First-principles data

At the ωB97M-V/SMD//B3LYP-D4 with no outer waters level, the aqueous conversion of C3H3O4⁻ (singlet, closed by a hydrogen bond from an acidic OH to another of its oxygens, protonated at carboxyl O) to C3H3O4⁻ (singlet, protonated at carboxyl O) (ligand, in any protonation state: malonate) (remark: not checked against measurements) shows a ΔG°(25 °C) of 22.6 kJ/mol.
According to LC-ωPBE-D3(BJ)/SMD//B3LYP-D4 with no outer waters, the aqueous-phase transformation of octahedral [ZnI(H2O)5]⁺ (S = 0) into trigonal bipyramidal [ZnI(H2O)4]⁺ (S = 0) (atom balance closed with H2O(liq)) (remark: not checked against measurements) has a ΔG°(25 °C) of -6.9 kJ/mol.
At the ωB97M-V/SMD//B3LYP-D4 with no outer waters level, the aqueous conversion of [Zn(C3H2O4)2(H2O)]²⁻ (trigonal bipyramidal, singlet, ligand bound by 4 carboxyl O) to [Zn(C3H2O4)2]²⁻ (tetrahedral, singlet, ligand bound by 4 carboxyl O) (balanced by liquid water; ligand, in any protonation state: malonate) (remark: not checked against measurements) shows a ΔG°(25 °C) of -1.1 kJ/mol.
According to LC-ωPBE-D3(BJ)/SMD//B3LYP-D4 with no outer waters, the aqueous conversion of [Zn(H3SiO4)2(H2O)3] (trigonal bipyramidal, singlet, ligand bound by 2 O, protonated at O ×6) to [Zn(H3SiO4)2(H2O)4] (octahedral, singlet, ligand bound by 2 O, protonated at O ×6) (balanced by liquid water; ligand, in any protonation state: silicate) (remark: not checked against measurements) has a ΔG°(25 °C) of 11.8 kJ/mol.
According to ωB97M-V/SMD//B3LYP-D4 with no outer waters, the aqueous conversion of [La(C6H4O2)(H2O)7]⁺ (capped square antiprismatic, singlet, ligand bound by 2 phenolic O) to [La(C6H4O2)(H2O)6]⁺ (dodecahedral, singlet, ligand bound by 2 phenolic O) (balanced by liquid water; ligand, in any protonation state: catecholate) (remark: not checked against measurements) has a ΔG°(25 °C) of 1.7 kJ/mol.
At the PBE0-D3(BJ)/SMD//B3LYP-D4 with no outer waters level, the aqueous conversion of [Ni(C5H10NO2S)(H2O)3]⁺ (octahedral, triplet, ligand bound by 1 amine N, 1 carboxyl O and 1 thioether S) to [Ni(C5H10NO2S)(H2O)4]⁺ (octahedral, triplet, ligand bound by 1 amine N and 1 thioether S) (balanced by liquid water; ligand, in any protonation state: L-methioninate) (remark: not checked against measurements) shows a ΔG°(25 °C) of 29.1 kJ/mol.
At the ωB97M-V/SMD//B3LYP-D4 with 12 explicit outer waters and a learned potential's vibrations level, the formation of trigonal-bipyramidal [SnCl(OH)4]⁻(aq) from octahedral [SnCl(OH)4(H2O)]⁻(aq) (both singlets) (atom balance closed with H2O(liq)) (remark: not checked against measurements; unsure by about 10 kJ/mol) shows a ΔG°(25 °C) of 38.0 kJ/mol.
At the ωB97M-V/SMD//B3LYP-D4 with no outer waters level, the reaction [MoO2F(OH)(H2O)2] (distorted octahedral, S = 0) → [MoO2F(OH)(H2O)] (trigonal bipyramidal, S = 0) in water (atom balance closed with H2O(liq)) (remark: not checked against measurements) shows a ΔG°(25 °C) of 7.9 kJ/mol.
According to LC-ωPBE-D3(BJ)/SMD//B3LYP-D4 with no outer waters, the aqueous conversion of [Hg(NH3)(H2O)5]²⁺ (distorted octahedral, singlet) to [Hg(NH3)(H2O)3]²⁺ (seesaw, singlet) (atom balance closed with H2O(liq)) (remark: not checked against measurements) has a ΔG°(25 °C) of -12.2 kJ/mol.
At the r²SCAN-D4/SMD//B3LYP-D4 with no outer waters level, the aqueous conversion of [Cu(C6H4N3)(H2O)4]⁺ (square pyramidal, doublet, ligand bound by 1 ring N) to [Cu(C6H4N3)(H2O)5]⁺ (octahedral, doublet, ligand bound by 1 ring N) (balanced by liquid water; ligand, in any protonation state: benzotriazole) (remark: not checked against measurements) shows a ΔG°(25 °C) of 1.0 kJ/mol.
At the LC-ωPBE-D3(BJ)/SMD//B3LYP-D4 with no outer waters level, the aqueous conversion of [Cd(C3H3N2)(H2O)5]⁺ (octahedral, singlet, ligand bound by 1 ring N) to [Cd(C3H4N2)(OH)(H2O)3]⁺ (square pyramidal, singlet, ligand bound by 1 ring N, protonated at ring N) (balanced by liquid water; ligand, in any protonation state: pyrazole) (remark: not checked against measurements) shows a ΔG°(25 °C) of -5.9 kJ/mol.
According to PBE0-D3(BJ)/SMD//B3LYP-D4 with no outer waters, the aqueous conversion of [Ce(H2PO4)(H2O)7]²⁺ (square antiprismatic, doublet, ligand bound by 1 phosphoryl O, protonated at phosphoryl O ×2) to [Ce(H2PO4)(H2O)8]²⁺ (capped square antiprismatic, doublet, ligand bound by 1 phosphoryl O, protonated at phosphoryl O ×2) (balanced by liquid water; ligand, in any protonation state: phosphate) (remark: not checked against measurements) has a ΔG°(25 °C) of 12.4 kJ/mol.
According to LC-ωPBE-D3(BJ)/SMD//B3LYP-D4 with no outer waters, the aqueous conversion of [Cu(HS)(H2O)4]⁺ (square pyramidal, doublet) to [Cu(HS)(H2O)3]⁺ (square planar, doublet) (balanced by liquid water; ligand, in any protonation state: sulfide) (remark: not checked against measurements) has a ΔG°(25 °C) of 4.5 kJ/mol.
According to LC-ωPBE-D3(BJ)/SMD//B3LYP-D4 with no outer waters, the aqueous conversion of [SbF(OH)4]²⁻ (distorted square pyramidal, singlet) to [SbOF(OH)2]²⁻ (seesaw, singlet) (balanced by liquid water) (remark: not checked against measurements) has a ΔG°(25 °C) of -3.8 kJ/mol.
At the LC-ωPBE-D3(BJ)/SMD//B3LYP-D4 with no outer waters level, the aqueous conversion of [Sr(SO4)(H2O)7] (dodecahedral, singlet, ligand bound by 1 sulfuryl O) to [Sr(SO4)(H2O)5] (pentagonal bipyramidal, singlet, ligand bound by 2 sulfuryl O) (balanced by liquid water; ligand, in any protonation state: sulfate) (remark: not checked against measurements) shows a ΔG°(25 °C) of -5.2 kJ/mol.
According to r²SCAN-D4/SMD//B3LYP-D4 with no outer waters, the aqueous conversion of [HfCl2(OH)3(H2O)]⁻ (octahedral, singlet) to [HfCl2(OH)3(H2O)2]⁻ (pentagonal bipyramidal, singlet) (atom balance closed with H2O(liq)) (remark: not checked against measurements) has a ΔG°(25 °C) of 30.2 kJ/mol.
At the PBE0-D3(BJ)/SMD//B3LYP-D4 with no outer waters level, the aqueous conversion of [MoO2(C3H3O4)2(H2O)] (distorted octahedral, singlet, ligand bound by 3 carboxyl O, protonated at carboxyl O ×2) to [MoO2(C3H3O4)(C3H4O4)(OH)] (octahedral, singlet, ligand bound by 3 carboxyl O, protonated at carboxyl O ×3) (balanced by liquid water; ligand, in any protonation state: malonate) (remark: not checked against measurements) shows a ΔG°(25 °C) of -5.1 kJ/mol.
At the ωB97M-V/SMD//B3LYP-D4 with no outer waters level, the aqueous conversion of [Ga(NO3)(OH)(H2O)4]⁺ (octahedral, singlet, ligand bound by 1 O) to [Ga(NO3)(OH)(H2O)3]⁺ (octahedral, singlet, ligand bound by 2 O) (balanced by liquid water; ligand, in any protonation state: nitrate) (remark: not checked against measurements) shows a ΔG°(25 °C) of 1.4 kJ/mol.
According to r²SCAN-D4/SMD//B3LYP-D4 with no outer waters, the aqueous conversion of [Hg(NH3)(H2O)5]²⁺ (distorted octahedral, singlet) to [Hg(NH3)(H2O)4]²⁺ (trigonal bipyramidal, singlet) (atom balance closed with H2O(liq)) (remark: not checked against measurements) has a ΔG°(25 °C) of 4.1 kJ/mol.
According to ωB97M-V/SMD//B3LYP-D4 with no outer waters, the aqueous conversion of [PbF(H2O)3]⁺ (distorted seesaw, singlet) to [PbF(H2O)2]⁺ (trigonal pyramidal, singlet) (balanced by liquid water) (remark: not checked against measurements) has a ΔG°(25 °C) of -0.1 kJ/mol.
According to LC-ωPBE-D3(BJ)/SMD//B3LYP-D4 with no outer waters, the aqueous conversion of [GaCl2(H2O)4]⁺ (octahedral, singlet) to [GaCl2(H2O)3]⁺ (trigonal bipyramidal, singlet) (balanced by liquid water) (remark: not checked against measurements) has a ΔG°(25 °C) of 8.0 kJ/mol.
According to r²SCAN-D4/SMD//B3LYP-D4 with no outer waters, the aqueous conversion of [FeF3(OH)(H2O)2]⁻ (distorted octahedral, sextet) to [FeF3(OH)]⁻ (tetrahedral, sextet) (atom balance closed with H2O(liq)) (remark: not checked against measurements) has a ΔG°(25 °C) of -17.3 kJ/mol.
At the PBE0-D3(BJ)/SMD//B3LYP-D4 with no outer waters level, the aqueous conversion of [In(H2PO4)2(H2O)4]⁺ (octahedral, singlet, ligand bound by 2 phosphoryl O, protonated at phosphoryl O ×4) to [In(H2PO4)2(H2O)3]⁺ (octahedral, singlet, ligand bound by 3 phosphoryl O, protonated at phosphoryl O ×4) (balanced by liquid water; ligand, in any protonation state: phosphate) (remark: not checked against measurements) shows a ΔG°(25 °C) of 15.6 kJ/mol.
At the PBE0-D3(BJ)/SMD//B3LYP-D4 with no outer waters level, the aqueous conversion of [Hf(OH)2(H2O)6]²⁺ (dodecahedral, singlet) to [Hf(OH)2(H2O)4]²⁺ (octahedral, singlet) (balanced by liquid water) (remark: not checked against measurements) shows a ΔG°(25 °C) of -18.9 kJ/mol.